Computed values

GaCo₅C₂ [Immm], (001) biaxial strain, ε = +1%
functional: PBEsol
lattice constant a: 2.848 Å
lattice constant b: 5.001 Å
lattice constant c: 10.57 Å
density: 8.571 g/cm³
mean distance to the nearest neighbour: 2.016 Å
shortest distance from C to its first shell of neighbours: 1.919 Å

AgGaSeSO8 [Cm]
functional: r2SCAN
lattice constant a: 8.010 Å
lattice constant b: 5.289 Å
lattice constant c: 7.250 Å
density: 4.508 g/cm³
mean distance to the nearest neighbour: 1.661 Å

VMo₃Se₃Te₅ [P3m1], P = 1.5 GPa
functional: r2SCAN+rVV10
lattice constant a: 3.448 Å
lattice constant c: 26.80 Å
density: 7.303 g/cm³
mean distance to the nearest neighbour: 2.616 Å
shortest distance from Se to its first shell of neighbours: 2.483 Å
longest distance from Se to its first shell of neighbours: 2.550 Å

Bi₃Ga₃Au₄ [P3m1], (0001) biaxial strain, ε = +1%
functional: r2SCAN
lattice constant a: 4.498 Å
lattice constant c: 13.50 Å
density: 11.40 g/cm³
mean distance to the nearest neighbour: 2.738 Å
shortest distance from Bi to its first shell of neighbours: 2.857 Å
longest distance from Bi to its first shell of neighbours: 3.036 Å